First-principles data

Q: What does transition-state theory on optB88-vdW//r²SCAN+rVV10 give for the reaction CoCp2 → C10H9Co* + H* (by C-H scission; CoCp2 = bis(cyclopentadienyl)cobalt) at a full inhibitor layer of (dimethylamino)trimethylsilane (bound by SiMe3(NMe2) → SiC5H14N* + ½ H2; 2.0 per nm²) on clean Co(0001) (1.47 nm² cell, gas at 10 Pa) (remark: not checked against measurements; the inhibitors move aside, over an unknown barrier; with estimated vibrations)?
A: The log10 of the probability of reaction per gas-surface collision at 250 °C is -1.1.

Task: estimate the transition-state theory on optB88-vdW//r²SCAN+rVV10 result for the reaction O-H* + MoCl5 → O-MoCl4* + HCl on a-HfO$_{2}$ with a surface OH coverage of 6.7 per nm² (1.19 nm² cell, gas at 10 Pa) (remark: r2SCAN+rVV10 missed its lab check on sticking probabilities; one patch of a glass that a learned potential made; the saddle may be that of another motion; with estimated vibrations).
Answer: log10 of the probability of reaction per gas-surface collision at 250 °C 0.0